Computed values

Q: What does r2SCAN meta-GGA give for Al2O3 (R-3c, rhombohedral) (corundum-type structure, in shear on (0001) along [1-100], other stresses relaxed)?
A: The interatomic distance of the most elongated Al-O neighbor pair at 17.5% applied shear strain is 2.324 Å, the interatomic distance of the most elongated Al-O neighbor pair at 19.2% applied shear strain is 2.393 Å and the interatomic distance of the most elongated Al-O neighbor pair at 21% applied shear strain is 2.468 Å.